Simulation summary

[PBEsol] EuCu2Ga2 (space group No. 129): mass density = 8.011 g/cc, average nearest-neighbor distance = 2.582 angstrom, cell length a = 4.159 angstrom, c-axis length = 10.03 angstrom, average of the 16 shortest interatomic distances from the Eu site = 3.218 angstrom
[r2SCAN] YMnIn (space group No. 12): mass density = 6.747 g/cc, average nearest-neighbor distance = 2.596 angstrom, cell length a = 13.76 angstrom, b lattice parameter = 3.566 angstrom, c-axis length = 5.329 angstrom, lattice parameter β (conventional cell) = 103.1 degrees
[r2SCAN+rVV10] C12H4Cl4Se2S4 (space group No. 2): mass density = 2.359 g/cc, average nearest-neighbor distance = 1.436 angstrom, cell length a = 7.149 angstrom, b lattice parameter = 8.098 angstrom, c-axis length = 8.434 angstrom, mean first-shell distance at the Cl site = 1.727 angstrom
[r2SCAN] Ti2Ge (space group No. 140): mass density = 5.772 g/cc, average nearest-neighbor distance = 2.616 angstrom, cell length a = 6.178 angstrom, c-axis length = 5.076 angstrom, average of the 15 shortest interatomic distances from the Ti site = 3.023 angstrom